Simulation summary

Compound & Symmetry & Case & Theory & Result \\
\hline
φ-AgIn2 (101) & - & d_slab = 10.8 Å & DFT-PBEsol & mean NN distance 2.854 angstrom; film thickness (nucleus to nucleus) 9.552 angstrom; closest atom–atom distance 2.815 angstrom \\
WMo2 (11-20) & P-3m1, #164 & d_slab = 9.0 Å & DFT-PBE & mean NN distance 2.673 angstrom; film thickness (nucleus to nucleus) 6.579 angstrom; closest atom–atom distance 2.667 angstrom \\
ordered Hf0.5Zr0.5Si (100) & P21/m, #11 & d_slab = 10.6 Å & DFT-PBE & mean NN distance 2.623 angstrom; film thickness (nucleus to nucleus) 9.097 angstrom; closest atom–atom distance 2.469 angstrom \\
SiPb (11-20) & P63mc, #186 & d_slab = 4.4 Å & DFT-PBE & mean NN distance 2.672 angstrom; film thickness (nucleus to nucleus) 2.793 angstrom; closest atom–atom distance 2.672 angstrom \\
Zr3TiSe8 & - & sheet & DFT-PBEsol & mean NN distance 2.608 angstrom; thickness d from the bottommost to the topmost atom 3.227 angstrom; cell length a 7.347 angstrom; mean Ti–neighbor distance (6 nearest neighbors) 2.568 angstrom; mean Zr–neighbor distance (6 nearest neighbors) 2.665 angstrom \\
cristobalite-like GeSe2 & I-42d & (110) surface, 8.1 Å film & DFT-PBEsol & mean NN distance 2.298 angstrom; film thickness (nucleus to nucleus) 8.004 angstrom; closest atom–atom distance 2.165 angstrom \\
InGa2PAs2 (11-20) & P3m1, #156 & d_slab = 8.2 Å & DFT-PBE & mean NN distance 2.460 angstrom; film thickness (nucleus to nucleus) 7.185 angstrom; closest atom–atom distance 2.366 angstrom \\
chalcopyrite CuInS2 & I-42d & (110) surface, 7.9 Å film & DFT-PBE & mean NN distance 2.322 angstrom; film thickness (nucleus to nucleus) 6.332 angstrom; closest atom–atom distance 2.221 angstrom \\
LiAg2Br3 & Cmmm & (100) surface, 8.4 Å film & DFT-PBEsol & mean NN distance 2.757 angstrom; film thickness (nucleus to nucleus) 5.992 angstrom; closest atom–atom distance 2.593 angstrom \\
Ti3Co2NiSi3 (110) & Amm2, #38 & d_slab = 3.5 Å & DFT-PBEsol & mean NN distance 2.324 angstrom; film thickness (nucleus to nucleus) 2.735 angstrom; closest atom–atom distance 2.243 angstrom \\
Pt2GeSi & Pmma & (100) surface, 4.9 Å film & DFT-PBEsol & mean NN distance 2.442 angstrom; film thickness (nucleus to nucleus) 2.545 angstrom; closest atom–atom distance 2.425 angstrom \\
TiMo (100) & Cmmm, #65 & d_slab = 7.9 Å & DFT-PBE & mean NN distance 2.603 angstrom; film thickness (nucleus to nucleus) 6.235 angstrom; closest atom–atom distance 2.554 angstrom \\
D019 Ni3Sn (0001) & - & d_slab = 10.5 Å & DFT-PBEsol & mean NN distance 2.514 angstrom; film thickness (nucleus to nucleus) 8.717 angstrom; closest atom–atom distance 2.477 angstrom \\
beta-NaFeO2-type magnesium silicon nitride (010) & - & d_slab = 13.0 Å & DFT-PBE & mean NN distance 1.809 angstrom; film thickness (nucleus to nucleus) 11.76 angstrom; closest atom–atom distance 1.647 angstrom \\
TaNbRu2 & P4/mmm & (110) surface, 4.3 Å film & DFT-PBE & mean NN distance 2.621 angstrom; film thickness (nucleus to nucleus) 2.152 angstrom; closest atom–atom distance 2.612 angstrom \\
rutile germania (110) & - & d_slab = 15.6 Å & DFT-r2SCAN & mean NN distance 1.851 angstrom; film thickness (nucleus to nucleus) 15.00 angstrom; closest atom–atom distance 1.789 angstrom \\
Ru4Cu3Al3 (100) & C2/m, #12 & d_slab = 14.5 Å & DFT-r2SCAN & mean NN distance 2.506 angstrom; film thickness (nucleus to nucleus) 13.09 angstrom; closest atom–atom distance 2.427 angstrom \\
CrB-type YbSi (001) & - & d_slab = 7.7 Å & DFT-PBEsol & mean NN distance 2.712 angstrom; film thickness (nucleus to nucleus) 6.130 angstrom; closest atom–atom distance 2.360 angstrom \\
ordered NbAs0.5P0.5 (010) & Pc, #7 & d_slab = 9.6 Å & DFT-PBEsol & mean NN distance 2.495 angstrom; film thickness (nucleus to nucleus) 8.694 angstrom; closest atom–atom distance 2.384 angstrom \\
InN (indium(III) nitride) & - & (11-20)-oriented surface, d_slab = 3.5 Å & DFT-PBEsol & mean NN distance 2.054 angstrom; film thickness (nucleus to nucleus) 1.842 angstrom; closest atom–atom distance 2.054 angstrom \\
TaTiO4 (010) & Cmmm, #65 & d_slab = 10.2 Å & DFT-PBE & mean NN distance 1.967 angstrom; film thickness (nucleus to nucleus) 9.438 angstrom; closest atom–atom distance 1.872 angstrom \\
SrSi2 & - & (001) film, about 8 Å thick, with Ge for the outermost Si & DFT-PBEsol & mean NN distance 2.652 angstrom; thickness d from the bottommost to the topmost atom 7.256 angstrom; nearest-neighbor distance between a substituted site and the rest of the film 2.438 angstrom \\
SnSb & Pmna & (100) surface, 6.0 Å film & DFT-PBEsol & mean NN distance 2.898 angstrom; film thickness (nucleus to nucleus) 2.780 angstrom; closest atom–atom distance 2.807 angstrom \\
wurtzite indium(III) arsenide (10-10) & - & d_slab = 14.9 Å & DFT-PBEsol & mean NN distance 2.609 angstrom; film thickness (nucleus to nucleus) 12.99 angstrom; closest atom–atom distance 2.548 angstrom \\